SOGGA run on ZrSn2Se6 (No. 162), two-dimensional structure, 2L finished: conduction band minimum below the vacuum level = 5.74 eV
r2SCAN+rVV10 run on monoclinic Sr2ScSbO6(010), 8.5 Å thick film finished: surface formation energy = 1.69 J m-2
PBEsol+DMFT run on La3TiAlS7 (P63), Cl substituting for S (site 3 of 3), 1 in 14 finished: largest local d moment surviving at long times in the paramagnet = 1.794 μ_B, largest instantaneous d-shell moment m_inst = 2.145 μ_B
optPBE-vdW run on Pd8SbTe2(100) (No. 12), 7.1 Å thick film finished: work function = 4.68 eV
HISS run on MoIr2Al(110) (No. 123), 6.0 Å thick film (remark: doubtful: it includes the strain energy of another functional's geometry) finished: surface formation energy = 3.36 J m-2
r2SCAN+rVV10 run on MnSb4Se7 (C2/m), neutral O interstitial, 36-atom cell, from the pure elements (remark: not the ground state; doubtful: it includes the strain energy of another functional's geometry) finished: formation energy = -1.11 eV
hybrid DFT (HSE06) run on ZnInAsTe(11-20) (No. 160), 10.7 Å thick film finished: calculated lowest direct bandgap = 1.492 eV
DFT (r2SCAN) run on MnFeCo3PtNi2 (No. 10) finished: isotropic Poisson ratio (VRH) = 0.325, polycrystalline longitudinal sound velocity = 5.330 km/s, polycrystalline shear wave velocity = 2.712 km/s, Debye temperature (elastic) = 396.3 K
DFT (r2SCAN) run on Nb6MnAl (No. 200), Co dopant on a Mn site, 1-in-4 replacement finished: substitution energy = -0.39 eV
PET-OMat-S (machine-learned potential) run on BaMgZn2Al2 (No. 164), In dopant on a Zn site, 1-in-8 replacement finished: substitution energy = 0.09 eV
DFT (r2SCAN) run on kesterite Cu2ZnGeS4 (I-4), B substituting for Ge, 1 in 4 finished: cell length a = 5.256 Å, lattice parameter c = 10.39 Å, ⟨dNN⟩ (dopant site, 4-fold coordination) = 1.966 Å, lattice volume change on a per-atom basis = -3.231 %
HISS run on SrZnSb2(100) (No. 139), 6.5 Å thick film finished: calculated E_gap = 0.00 eV
HISS run on MnSi2 (I4/mmm), (001) surface, 3.7 Å film finished: total magnetic moment per atom = 1.16 μB/atom
DFT (r2SCAN) run on ordered Cd0.5Zn0.5O (No. 115), Hg dopant on a Zn site, 1-in-8 replacement finished: cell length a = 3.428 Å, lattice parameter c = 9.768 Å, ⟨dNN⟩ (dopant site, 4-fold coordination) = 2.253 Å, lattice volume change on a per-atom basis = 2.522 %
DFT (r2SCAN) run on BaPt4In6 (No. 187), Ga dopant on an In site (12-fold site), 1-in-18 replacement finished: substitution energy = 0.11 eV
DFT (r2SCAN) run on Ba2Ca3Ag2(110) (No. 12), 8.4 Å thick film finished: surface formation energy = 0.51 J m-2
SevenNet-l3i5 (machine-learned potential) run on LiBaBiICl5 (No. 1) finished: polycrystalline shear wave velocity = 1.401 km/s, Debye temperature (elastic) = 146.4 K
DSH run on RbBaBr3 (No. 59), Cs dopant on a Rb site, 1-in-6 replacement finished: calculated largest eigenvalue gap in the neighborhood of the Fermi level = 7.207 eV, calculated HOMO-LUMO gap = 7.207 eV
hybrid DFT (HSE06) run on BaCF (No. 12), N dopant on a C site, 1-in-8 replacement finished: substitution energy = -0.62 eV
DFT (LDA) run on Sc2STe2 (Cm), sheet, 2 layers finished: energy of cleavage = 0.23 J m-2
r2SCAN+rVV10 run on ScNiAlN(100) (No. 129), 9.9 Å thick film finished: calculated E_gap = 0.00 eV
hybrid DFT (HSE06) run on AgAl (No. 147), neutral Al monovacancy, supercell size: 36 atoms finished: DOS within ~0.4 eV of EF = 0.221 states/eV per atom
optPBE-vdW run on Ga4AlAs4Sb(11-20) (No. 160), 4.1 Å thick film (remark: doubtful: it includes the strain energy of another functional's geometry) finished: surface formation energy = 0.53 J m-2
DFT (r2SCAN) run on Cu2HgSiS2Te2 (No. 1) finished: volume per atom = 23.3 A^3/atom